According to r2SCAN+rVV10, the band of the Hf-N stretch of N bonded to two C and Hf (the highest in wavenumber of 3 such; one mode per cell) at the reacting site after the step O-H* + Hf(NEtMe)4 → O-Hf(NEtMe)3* + HNEtMe on amorphous SiO₂ with 4.1 OH/nm² (A_cell = 1.5 nm²) (remark: one small patch, and a learned potential made the glass; the product may have lower forms) has an average bond length for the stretching mode of 2.000 Å, a Cartesian IFC between the bonded atoms in the bond direction of 21.0 eV/Å² and a participation of the named motion in the band of 35 %.

According to r2SCAN+rVV10, the band of the Si-N stretch of NH bonded to Mo and Si (mixed with the Si-N stretch of NH2 bonded to Si; Mo-N stretch of NH bonded to Mo and Si; one mode per cell) at the reacting site after the step N-H* + Mo(NtBu)2(NMe2)2 → N-Mo(NtBu)2(NMe2)* + HNMe2 on β-Si3N4(0001) with 6.0 NH2 and 6.0 NH per nm² (1.5 nm² cell) (remark: the product may have lower forms) has an average bond length for the stretching mode of 1.730 Å, a Cartesian IFC between the bonded atoms in the bond direction of 16.9 eV/Å² and a participation of the named motion in the band of 50 %.